Calculated properties

DFT (r2SCAN) run on Ta₂Zr₂Si₃Ge in Pm, no. 6 finished: average DOS within approximately ±0.4 eV of the Fermi level = 0.409 states/eV per atom
DFT (LDA) run on calcium magnesium silicide in Pnma, no. 62 (remark: doubtful: it includes the strain energy of another functional's geometry) finished: formation enthalpy = -0.49 eV/atom
GFN1-xTB (tight binding) run on Al₂AsP in Pmmm, no. 47, 3/3 superlattice finished: compression modulus = 88 GPa
DFT-PBE run on Sr₂SeS in P4/nmm, no. 129, 2/2 superlattice finished: hole effective mass mh* harmonically averaged over directions = 0.470 m_0
r2SCAN+rVV10 run on SrPbPI, free-standing 2D crystal (remark: doubtful) finished: EA = 5.00 eV
optB86b-vdW run on hafnium diselenide, free-standing 2D crystal, bilayer, one layer rotated by 180°, Se directly above Se finished: ionization energy = 6.27 eV
DFT-PBEsol run on Fe₂MnNiB₄ in Pm, no. 6, 1/1 superlattice finished: mean Ni–neighbor distance (7 nearest neighbors) = 2.128 angstrom, mean Mn–neighbor distance (7 nearest neighbors) = 2.140 angstrom
PET-OMAD-S (machine-learned potential) run on TaNbCS in Imm2, no. 44 finished: formation enthalpy = -0.76 eV/atom
PBE+D3(BJ) run on PtPdSe₄ in P2/m, no. 10 finished: volume = 19.5 A^3/atom
DFT-PBE run on Ni₂GeSi in P2₁/m, no. 11 finished: theoretical bandgap energy = 0.00 eV
r2SCAN+rVV10 run on carbon, free-standing 2D crystal (remark: doubtful) finished: vacuum work function = 4.27 eV
PBE+D2 run on In₂SeS, free-standing 2D crystal, parallel-stacked bilayer, Se on top of S (remark: doubtful) finished: EA = 4.86 eV
rev-vdW-DF2 run on GeBi₂SeTe₃, free-standing 2D crystal, 2L, θ = 180°, Te atop Se (remark: doubtful) finished: interlayer binding energy of the bilayer = 0.328 J/m^2
PET-OMat-S (machine-learned potential) run on Ga₃Sb₂As in P4̄m2, no. 115 finished: formation enthalpy = -0.18 eV/atom
MACE-MPA-0 (machine-learned potential) run on La2Te2BrCl in P21/c, 2 + 2 superlattice finished: modulus of rigidity (Hill average) = 25.90 GPa, isotropic Young's modulus in the Voigt–Reuss–Hill (VRH) scheme = 67.27 GPa, Poisson's ratio (Voigt–Reuss–Hill average) = 0.299, aggregate compressional wave velocity VP = 3.861 km/s, polycrystalline shear wave velocity = 2.069 km/s, Debye temperature derived from elastic moduli = 222.2 K
rev-vdW-DF2 run on Ta₂SiS₂, free-standing 2D crystal (remark: doubtful: it includes the strain energy of another functional's geometry) finished: formation enthalpy = -0.61 eV/atom